Computed values

We ran PET-OMat-S (machine-learned potential) on Y2Co2Cu (#71) and found that its Voigt–Reuss–Hill shear modulus is 27.51 GPa, its E_Hill is 75.05 GPa, its ν (Hill average) is 0.364, its vL (polycrystal) is 4.373 km s⁻¹, its speed of sound (shear waves, polycrystal) is 2.023 km s⁻¹ and its Debye temperature from elastic constants is 260.1 K.
We ran SevenNet-0 (machine-learned potential) on YInSe3 (#161) and found that its volume per atom is 28.3 Å³ per atom.